First-principles data

r2SCAN predicts that Fe on Al's site in InAl7N8 (Cm) (an ordered alloy, on the 2a site with 4 N neighbours at a mean 1.91 Å) has a local magnetic moment on the Fe atom in charge state 0, within its PAW sphere of 3.90 μ_B and a local magnetic moment on the Fe atom in charge state -1, within its PAW sphere of 3.44 μ_B.
r2SCAN gives interstitial La in amorphous Ta₅₀Si₂₀N₃₀ (seeded in the largest open-volume sites and relaxed, site-averaged) (remark: a learned potential made the glass) a Bader partial charge of lanthanum at rest, not at the saddle point of 1.39 e, an atoms-in-molecules (AIM) volume of La at its stable site of 18.7 Å^3, a magnetic moment of La at rest of 0.0 μ_B and a shortest interatomic distance from La after relaxation of 2.43 Å.
RPBE + Boltzmann transport with electron-phonon scattering gives cubic LiCu₂Si (Fm3̄m) (remark: the same calculation in r2SCAN missed its lab check) a phonon contribution to the electrical resistivity at 295 K of 5.95 μΩ·cm and a phonon-limited electron mean free path at 295 K, calculated as ρλ divided by the phonon-limited resistivity of 15.8 nm.
PBEsol gives wurtzite GaN alloyed with Zn and Si at 8.33% and 8.33% of the cation sites, respectively ((0001) film, +2% epitaxial strain, one Ga₄₀Zn₄Si₄N₄₈ SQS supercell, single-domain state) (remark: not checked against measurements) a piezoelectric constant e33 of 0.97 C/m², a piezoelectric constant e31 of -0.23 C/m², a piezoelectric constant e15 of -0.18 C/m² and an effective e31 of a clamped film of -0.48 C/m².
PBE0-D3(BJ) gives the gas-phase reaction MoCl4(thf)2 + NH3 → MoCl3(NH2)(thf)2 + HCl (thf: tetrahydrofuran) (remark: not checked against measurements) an enthalpy of reaction at 298 K of 32.3 kJ/mol and a molar reaction entropy Δ_rS_m at 298 K and 1 bar of 14 J/(mol K).
HSE06 gives an arsenic-for-oxygen substitution in β-gallium(III) oxide (C2/m) (charge 0, spin 1/2, on the O site with 3 Ga at a mean 1.91 Å, about Cs symmetry, nucleus: O with 3 Ga at 1.84 to 1.96 Å, 3.2 Å from the atom with the most spin, mean of 2 alike) (remark: this charge is never the stable one) a local p-channel spin population (PAW-sphere projection) of 0.019 electrons.
r2SCAN+rVV10 gives a freestanding HfO₂ membrane with (1̄01) faces and 8 cation layers, derived from the monoclinic P21/c polymorph (double-sided NH₃ adsorption, 3 per side per 35 Å² cell) (remark: not checked against measurements) an E_surf (mean of both faces, relative to the crystal and free NH3 at 0 K) of 0.35 J/m2, an energy above the monoclinic bulk (space group P21/c), with NH₃ referenced to the free molecule at 0 K of 93.6 meV per cation and an average adsorption energy E_ads per NH₃ molecule, referenced to the clean slab (negative if favourable) of -1.086 eV.
HSE06-D3//r2SCAN+rVV10 predicts that tBuNH2 adsorbed on Si(100)-(2×1), with one Cl on each dimer atom (coverage 0.85 per nm², intact) (remark: not checked against measurements; at best metastable, as a reacted form is lower in r2SCAN+rVV10) has an adsorption energy (negative if bound) of -0.30 eV.
harmonic transition-state theory on RPBE//rev-vdW-DF2 gives dissociation of adsorbed SiI₃ into SiI₂* and I* on Si-terminated NiSi₂(111) (remark: an earlier saddle may be higher; no saddle was found on the path; a reactant or product has no intact minimum) a log10 of the forward rate constant in s⁻¹ at 200 °C of 10.5, a log10 of the forward rate constant in s⁻¹ at 300 °C of 11.1 and a log10 of the forward rate constant in s⁻¹ at 400 °C of 11.6.
r2SCAN on HSE06 geometries predicts that a vacancy of O in HfZrO4 (Pc) (polar orthorhombic phase, Hf and Zr in alternate (001) planes, charge +1, spin 1/2, on the O site with 1 Hf and 2 Zr at a mean 2.11 Å, about C1 symmetry) has a summed spin population Σρ(Hf) of 0.20 electrons, a summed spin population Σρ(O) of 0.36 electrons and a summed spin population Σρ(Zr) of 0.44 electrons.
ωB97X-D3(BJ) predicts that gaseous AlMe2(OiPr)⁻ (doublet, anion of: isopropoxodimethylaluminium (DMAI)) (remark: the ion is at best metastable) has an E_ZPE of 4.580 eV.
LDA gives polar orthorhombic (Pca21) Hf0.5Zr0.5O2 with Lu on 6.25% of the cation sites and compensating vacancies on 1.56% of the O sites ((001) film at -2% biaxial strain, one quasi-random Hf15Zr15Lu2O63 cell, single domain, axis 1 the long one and 3 along the polarization as counted from fluorite) (remark: not checked against measurements) a C11 of 449 GPa, a C22 of 401 GPa, a C33 of 423 GPa, a C23 of 156 GPa, a C13 of 157 GPa and a C12 of 214 GPa.
HSE06 gives cubic Y₃Ni₆Ga₂ (Im3̄m) (cell and coordinates from the r²SCAN meta-GGA) a ρ₀λ product (constant mean free path approximation) of 24.4 ×10⁻¹⁶ Ω m².
rev-vdW-DF2 gives surface-bound SiClI on (101̄1)-oriented hexagonal MoSi₂ with silicon termination (remark: this method missed its lab check; the surface itself rearranges) an E_form using HCl, SiH₄, HI and H₂ gases as references of -2.73 eV.
rev-vdW-DF2//r2SCAN+rVV10 predicts that the reaction Mo(cht)(CO)3 → C10H7MoO3* + H* (by C-H scission; Mo(cht)(CO)3 = tricarbonyl(cycloheptatriene)molybdenum) on bare C54-TiSi2(001) (1.57 nm² cell) (remark: r2SCAN+rVV10 missed its lab check on barriers; a lower path may exist; other bonds change too; the slab has a lower form) has an apparent activation energy relative to the separated reactants of -1.89 eV and a highest barrier measured from an on-path minimum of 1.09 eV.
LDA on r2SCAN+rVV10 geometries predicts that N_O at the 180° domain wall on (010) in polar orthorhombic HfO₂ (space group Pca2_1) (defect with charge -1 at (0.25, 0.75, 0.25) of the nonpolar parent unit cell, 3-coordinate oxygen site, one per 53 Å² of a Pbca-like wall that reverses the tetragonal pattern and keeps the polar layers in register) (remark: not checked against measurements; uncorrected for its images' field, which can attract the wall) has a defect–domain-wall binding energy (positive = attractive) of 0.043 eV and a magnitude of the energy change of the defect from one domain to the other of 0.001 eV.
r2SCAN on r2SCAN+rVV10 geometries predicts that a surface Ge atom (bonded to Si and 3 Ge; 1.5 Å below the surface's top heavy atom; one of 3 alike) of clean, dimerized Si₀.₅Ge₀.₅(100) with p(2x2) dimer buckling (remark: one random arrangement of the alloy) has a net Bader charge of the germanium atom in the ground state of -0.14 e and a Bader atomic charge q(Ge) in the core-hole final state, hole charge counted of -0.57 e.
HSE06 on r2SCAN geometries predicts that an O atom (bonded to 2 In, 1 Ga and 1 Zn at 1.86 to 2.27 Å) in amorphous oxide with a metal composition of In:Ga:Zn = 4:2:3 (quenched structure 1, no defects) (remark: such values missed their lab check; a learned potential made the glass) has a nuclear quadrupole coupling constant C_Q of ¹⁷O of 3.28 MHz.
transition-state theory on optB88-vdW//r2SCAN+rVV10 gives tricarbonyl(trimethylenemethane)ruthenium adsorbed on clean (111) surface of iridium (cell footprint 1.02 nm², gas pressure set to 10 Pa) (remark: not checked against measurements; the adsorbed molecule has a nearly broken bond) a log10 of the equilibrium fractional coverage of the molecular (non-dissociated) precursor state at 250 °C, ignoring its reactions of 0.0.
r2SCAN+rVV10 gives one Pt atom on free-standing monolayer h-BN with a 21.8° tilt boundary of pentagons and heptagons, with B-B bonds (remark: this method missed its lab check) an E_ads at the most favorable site, referenced to the isolated atom, positive for binding of 3.73 eV, a transition-state energy relative to the isolated atom, for passage through the sheet of -0.47 eV, an energy at the most stable site relative to bulk Pt of 2.38 eV, an ETS for penetration vs. bulk Pt of 5.64 eV, a most favorable site energy, adatom on the perfect sheet as reference of -2.02 eV and an ETS for penetration vs. adatom on the pristine sheet of 1.24 eV.
HSE06 gives a Si dangling bond with three Si back-bonds in the near-interface region of Si(001) covered by SiO₂ (at a depth of 0.8 Å in the Si from interface 2) (remark: one site in one model; one charge is only metastable; this method failed its lab check) a vertical CTL (+1 → 0) referenced to the Si VBM of 0.21 eV, an energy gained by relaxing the defect in charge state 0 from the geometry of charge state +1 of 0.32 eV and a ΔQ = (Σ mi ΔR_i²)^½ between charge states +1 and 0 of 2.6 amu^½ Å.
ωB97M-V//r2SCAN+rVV10 gives the reaction O-SiH(NMe2)2* + H2O → O-SiH(NMe2)(OH)* + HNMe2 (co-reactant's ligand exchange; following O-H* + SiH(NMe2)3 → O-SiH(NMe2)2* + HNMe2; the grafted Si is bonded to one O of the surface) on amorphous SiO₂ surface with an OH density of 4.1 nm⁻² (1.45 nm² supercell) (remark: not checked against measurements; one patch of a glass that a learned potential made) an adsorption energy prior to reaction, negative for binding of -0.47 eV and an E_rxn (separated products vs. separated reactants) of -0.26 eV.
B3LYP-D4/C-PCM predicts that the second transition state in the aqueous cleavage of the Si-N bond of Si(NH2)2F-NHSiH3 (a cluster model of silicon nitride) by water (helped by H3PO4) (3 further explicit waters, etchant at 1 mol/L, associative path; at this point: 2 H transfers) has a silicon–nitrogen separation along the bond to the leaving group of 1.718 Å and a magnitude of the unstable-mode frequency of 382 1/cm.
ωB97M-V//ωB97X-D3(BJ) gives gaseous Ir(SiH3)(CO) (name: carbonyl(silyl)iridium) (remark: not checked against measurements) an IE_v of 8.13 eV, a vertical EA of 1.15 eV and an anion VDE of 3.06 eV.
HSE06 on r2SCAN geometries predicts that a Ga atom (neighbours O at 1.79, 1.82, 1.89 and 1.90 Å; nearest metal Ga at 2.89 Å; 4.61 Å from the defect) at an O vacancy holding two H (charge +1; as H2; the missing O was bonded to 3 Ga; nearest metals Ga at 1.7 Å, Ga at 2.6 Å, Ga at 2.8 Å, Ga at 2.9 Å and Ga at 3.4 Å) in non-crystalline Ga-Zn oxide of metal composition Ga:Zn = 5:1 (remark: not checked against measurements; a learned potential made the glass; this method's Ga and In couplings were 30 to 70% too small in two measured radicals; the isotropic part lacks core polarization; this form is never the stable one in HSE06) has a Fermi contact term of the ⁶⁹Ga nucleus of 19.1 MHz, a smallest-magnitude principal component of the ⁶⁹Ga HFC tensor of 18.4 MHz, a ⁶⁹Ga hyperfine tensor eigenvalue of second-largest magnitude of 18.7 MHz and a ⁶⁹Ga hyperfine tensor eigenvalue of greatest magnitude of 20.3 MHz.
harmonic transition-state theory on rev-vdW-DF2 predicts that the CH₂NH* → CH₂N* + H* step on the Al-terminated γ-TiAl(110) slab (remark: this method missed its lab check on barriers) has a log10 of the forward rate constant in s⁻¹ at 200 °C of 9.9, a log10 of the forward rate constant in s⁻¹ at 300 °C of 10.6, a log10 of the forward rate constant in s⁻¹ at 400 °C of 11.1, a log10 of the reverse rate coefficient in s⁻¹ per surface site at 300 °C, for unit coverages of the reacting species of 0.2 and a base-10 logarithm of the reactive sticking coefficient at 300 °C of 0.0.
r2SCAN+rVV10 predicts that P42/nmc-phase ZrO₂ with 6.25% Y and 3.12% Ti cation substitution, compensated by vacancies on 1.56% of the O sites (relaxed lattice parameters and positions (zero stress), one Zr₂₉Y₂TiO₆₃ SQS, no configurational averaging) (remark: this method missed its lab check) has an E − E_Pca2_1 of -15.3 meV per formula unit.
HSE06 on r2SCAN geometries gives an H atom (neighbours Ga at 1.72 Å (which has 3 O), Ga at 1.74 Å (3 O); nearest O at 2.70 and 2.71 Å) at an O vacancy holding two H (charge +2; as one H on metal and a hydroxyl; the missing O was bonded to 2 Ga and 2 Zn; nearest metals Ga at 1.8 Å, Ga at 1.9 Å, Zn at 2.6 Å, Zn at 3.4 Å and Zn at 3.6 Å) in amorphous InGaZnO4 of low density (5.24 g/cm³) (remark: such values missed their lab check, which had only other elements; a learned potential made the glass; includes a lasting rearrangement of the glass) a ²H quadrupole coupling constant C_Q of 0.079 MHz and a η (EFG) of 0.13.
LC-ωPBE-D3(BJ)/SMD//B3LYP-D4 gives the aqueous cleavage of the Ga-N bond of [Ga(OH)3-NH2]⁻ (a cluster model of GaN in an alkali) by F⁻ (alternative path (not the lowest found) with the incoming ligand adding to the metal first, 3 extra explicit waters, 1 M etchant) (remark: this method missed its lab check; continuum solvation is poor at so high a charge; the metal has fewer neighbors than in many solids, so may react far more easily than its film; the metal may hold too few waters; ωB97M-V's barriers on metals are below measured ones) a Gibbs energy of activation at 25 °C taken as the largest increase from the reactants or any preceding minimum of 57.3 kJ/mol.
rev-vdW-DF2 predicts that O/arsenene (adatom on a free-standing β-phase monolayer) has a most stable charge state for EF at midgap of 0.00 e.
r2SCAN+rVV10 predicts that a superlattice of alternating (111) layers of rock-salt SrO and BaO (period: 2 + 1 cation planes, stress: zero, space group: P3̄m1) (remark: not checked against measurements) has an effective coordination number of Ba of 6, a maximum Ba displacement from the ideal position of 0.00 Å and a maximum O displacement from the ideal position of 0.13 Å.
DD-r2SCAN predicts that interstitial N in wurtzite ZnO (P63mc) (net spin 0 μB at charge +3 and 1 μB at charge +2) (remark: the same atoms are lower as another defect; one charge is never the lowest (negative U); from an extrapolated curve; such barriers missed their lab check, and real ones can be far lower) has a ΔEb for electron capture, q = +3 (classical, from potential energy curves along the configuration coordinate) of 0.10 eV.